At the r²SCAN+rVV10 level, SrAg2Sb2 [P4/nmm] shows a volume of 25.7 Å³ per atom.
At the r²SCAN level, Gd2PtAl4Ge2 [I4/mmm] shows a volume of 19.5 Å³ per atom.
According to r²SCAN, Cs2CeW3O12 [R-3m] has a volume of 16.6 Å³ per atom.
According to r²SCAN, KNa4Ag3F12 [Im-3] has a volume of 14.0 Å³ per atom.
At the r²SCAN level, Ba6Zn2Al [Immm] shows a volume of 44.1 Å³ per atom.
According to r²SCAN+rVV10, BaMg2ZnSe4 [Cmcm] has a volume of 24.1 Å³ per atom.
At the r²SCAN+rVV10 level, VN3S2Cl2 [P-1] shows a volume of 18.8 Å³ per atom.
At the r²SCAN level, Mg2In3Sn3 [Pmmm] shows a volume of 25.0 Å³ per atom.
At the r²SCAN+rVV10 level, LaCeCu2Bi2Sb2 [P4mm] shows a volume of 25.2 Å³ per atom.
According to r²SCAN+rVV10, CsHgSbTe3 [Cmc21] has a volume of 36.6 Å³ per atom.
At the r²SCAN level, Y2CuAu [P2_1/m] shows a volume of 22.8 Å³ per atom.
According to r²SCAN, EuTiF6 [Fm-3m] has a volume of 19.2 Å³ per atom.